Simulation summary

At the r²SCAN+rVV10 and r²SCAN level, C4H7KO6 (Cc) shows an elastic constant (C46) of -3.7 GPa.

At the r²SCAN+U+rVV10 and HSE06 level, orthorhombic NH4V(HPO3)2 (#36) shows an elastic constant (C44) of 16.1 GPa, an elastic constant (C55) of 15.1 GPa and an elastic constant (C66) of 53.2 GPa.

At the r2SCAN level, tetragonal aluminum thiophosphate (#82) shows an elastic constant (C11) of 49.6 GPa, an elastic constant (C12) of 1.6 GPa, an elastic constant (C13) of 25.5 GPa, an elastic constant (C33) of 46.2 GPa, an elastic constant (C44) of 29.5 GPa and an elastic constant (C66) of 15.4 GPa.

According to r²SCAN and HSE06, rhombohedral Mg2InIrO6 (#146) has an elastic constant (C11) of 281 GPa, an elastic constant (C12) of 129 GPa, an elastic constant (C13) of 116 GPa, an elastic constant (C33) of 250 GPa, an elastic constant (C44) of 77.8 GPa and an elastic constant (C14) of 3.9 GPa.

At the r2SCAN level, Y2Ag2SeS3 (Cm) shows an elastic constant (C46) of -1.1 GPa.

According to r²SCAN+U and HSE06, orthorhombic Cs2CoSiO4 (#36) has an elastic constant (C44) of 6.7 GPa, an elastic constant (C55) of 12.2 GPa and an elastic constant (C66) of 12.0 GPa.

At the r²SCAN+rVV10 and r²SCAN level, monoclinic TlSbP2Se6 (#4) shows an elastic constant (C46) of 2.9 GPa.

According to r2SCAN, InGaSiF6 (P3m1) has an elastic constant (C11) of 31.5 GPa, an elastic constant (C12) of 25.6 GPa, an elastic constant (C13) of 10.7 GPa, an elastic constant (C33) of 19.2 GPa, an elastic constant (C44) of 8.0 GPa and an elastic constant (C14) of 0.8 GPa.

At the r²SCAN+rVV10 and HSE06 level, orthorhombic Mg3MnTe4 (#31) shows an elastic constant (C11) of 57.1 GPa, an elastic constant (C12) of 33.2 GPa, an elastic constant (C13) of 28.3 GPa, an elastic constant (C22) of 57.1 GPa, an elastic constant (C23) of 28.3 GPa and an elastic constant (C33) of 63.8 GPa.

At the r2SCAN level, orthorhombic BaB4S7 (#31) shows an elastic constant (C11) of 121 GPa, an elastic constant (C12) of 44.9 GPa, an elastic constant (C13) of 32.1 GPa, an elastic constant (C22) of 152 GPa, an elastic constant (C23) of 21.7 GPa and an elastic constant (C33) of 159 GPa.

According to r²SCAN+rVV10 and r²SCAN, monoclinic Na(CH4ON2)Cl·H2O (#5) has an elastic constant (C46) of -3.7 GPa.

At the r2SCAN level, trigonal zinc sulfide (#156) shows an elastic constant (C11) of 133 GPa, an elastic constant (C12) of 57.2 GPa, an elastic constant (C13) of 45.4 GPa, an elastic constant (C33) of 146 GPa, an elastic constant (C44) of 30.8 GPa and an elastic constant (C14) of -10.0 GPa.

According to r2SCAN, monoclinic Zn2Al2S5 (#4) has an elastic constant (C46) of -0.1 GPa.

According to r2SCAN, Ba5(BO3)3Cl (C2221) has an elastic constant (C11) of 130 GPa, an elastic constant (C12) of 44.5 GPa, an elastic constant (C13) of 52.4 GPa, an elastic constant (C22) of 94.6 GPa, an elastic constant (C23) of 50.9 GPa and an elastic constant (C33) of 95.4 GPa.

At the r2SCAN level, monoclinic Rb3VO(CO3)(O2)2 (#8) shows an elastic constant (C11) of 39.1 GPa, an elastic constant (C12) of 17.6 GPa, an elastic constant (C13) of 19.5 GPa, an elastic constant (C22) of 47.8 GPa, an elastic constant (C23) of 25.7 GPa and an elastic constant (C33) of 50.5 GPa.

According to r2SCAN, rhombohedral ZnScGaO4 (#160) has an elastic constant (C11) of 286 GPa, an elastic constant (C12) of 148 GPa, an elastic constant (C13) of 131 GPa, an elastic constant (C33) of 284 GPa, an elastic constant (C44) of 65.0 GPa and an elastic constant (C14) of -7.7 GPa.

At the r²SCAN+rVV10 and r²SCAN level, Ge7F16 (Cc) shows an elastic constant (C46) of -0.7 GPa.

According to r2SCAN, monoclinic Ca3(SeO4)(TeO3)2 (#4) has an elastic constant (C46) of -4.3 GPa.

At the r²SCAN and HSE06 level, SrVTeO6 (P312) shows an elastic constant (C11) of 235 GPa, an elastic constant (C12) of 122 GPa, an elastic constant (C13) of 52.0 GPa, an elastic constant (C33) of 111 GPa, an elastic constant (C44) of 37.9 GPa and an elastic constant (C15) of -20.0 GPa.

At the r2SCAN level, orthorhombic calcium gallate (#33) shows an elastic constant (C11) of 176 GPa, an elastic constant (C12) of 61.5 GPa, an elastic constant (C13) of 78.4 GPa, an elastic constant (C22) of 121 GPa, an elastic constant (C23) of 37.3 GPa and an elastic constant (C33) of 168 GPa.

At the r²SCAN and HSE06 level, trigonal BaRuTeO6 (#149) shows an elastic constant (C11) of 207 GPa, an elastic constant (C12) of 112 GPa, an elastic constant (C13) of 53.2 GPa, an elastic constant (C33) of 108 GPa, an elastic constant (C44) of 33.7 GPa and an elastic constant (C15) of -15.3 GPa.

At the r²SCAN+rVV10 and r²SCAN level, monoclinic Zn2Sn2As3P (#5) shows an elastic constant (C44) of 49.5 GPa, an elastic constant (C55) of 33.7 GPa, an elastic constant (C66) of 49.6 GPa, an elastic constant (C15) of -11.1 GPa, an elastic constant (C25) of -0.2 GPa and an elastic constant (C35) of 12.5 GPa.

According to r2SCAN, rhombohedral ZnIn2TiO6 (#146) has an elastic constant (C11) of 269 GPa, an elastic constant (C12) of 129 GPa, an elastic constant (C13) of 63.8 GPa, an elastic constant (C33) of 171 GPa, an elastic constant (C44) of 44.9 GPa and an elastic constant (C14) of 22.0 GPa.

According to r2SCAN, barium tetragermanate-type BaSi4O9 (#150) has an elastic constant (C11) of 218 GPa, an elastic constant (C12) of 71.8 GPa, an elastic constant (C13) of 71.7 GPa, an elastic constant (C33) of 228 GPa, an elastic constant (C44) of 75.3 GPa and an elastic constant (C14) of -4.9 GPa.